According to r2SCAN, Ca$_{4}$Al$_{2}$Si$_{2}$O$_{11}$ (space group C2, no. 5) (remark: signs depend on the cell's orientation) has a r32 Pockels coefficient of 1.27 pm/V, a r43 Pockels coefficient of 0.84 pm/V, a r12 Pockels coefficient of -0.41 pm/V, a r61 Pockels coefficient of -0.29 pm/V, a r52 Pockels coefficient of -0.28 pm/V and a r22 Pockels coefficient of -0.20 pm/V.

According to r2SCAN, KCa$_{4}$(BO$_{3}$)$_{3}$ (space group Ama2, no. 40) (remark: signs depend on the cell's orientation) has a r42 Pockels coefficient of 1.10 pm/V, a r51 Pockels coefficient of -1.06 pm/V, a r13 Pockels coefficient of -0.59 pm/V, a r23 Pockels coefficient of 0.57 pm/V and a r33 Pockels coefficient of -0.31 pm/V.